Computed values

With RPBE//rev-vdW-DF2, we obtain for the reaction Ru(Me-amd)2(CO)2* → Ru(CH3NC(CH3)NCH2)(Me-amd)(CO)2* + H* on Ru(0001) precovered with 5.0 O per nm² (1.59 nm² cell, Me-amd: N,N'-dimethylacetamidinate) a TS energy vs. gas-phase reactant of 0.94 eV and a change in transition-state energy from the clean surface, with both energies relative to the gas of 1.26 eV.
Calculations on the reaction Mo(PhEt)2* → Mo(cyclo[C(CHCH3)CHCHCHCHCH])(PhEt)* + H* on Mo(321) precovered with 7.8 H per nm² (1.67 nm² cell, PhEt: ethylbenzene) with RPBE//rev-vdW-DF2 (remark: any barrier to entering the layer is left out) yield a TS energy vs. gas-phase reactant of -0.77 eV.
With rev-vdW-DF2, we obtain for dissociation of adsorbed N2H4 into 2 adsorbed NH2 on Rh(111) at a F precoverage of 11.9 nm⁻² (supercell area of 1.01 nm²) (remark: this method missed its lab check on clean surfaces' barriers; any barrier to entering the layer is left out) a TS energy vs. gas-phase reactant of -1.10 eV.
Calculations on the reaction N2H4* → 2 NH2* on Ir(111) precovered with 7.8 CO per nm² (1.03 nm² cell) with optB88-vdW//rev-vdW-DF2 (remark: the same calculation in rev-vdW-DF2 missed its lab check on clean surfaces' barriers; the layer rearranges into a higher form than its reference, and a lower one may exist; any barrier to entering the layer is left out; the saddle is mainly another motion than the bond's breaking) yield a TS energy vs. gas-phase reactant of -0.78 eV.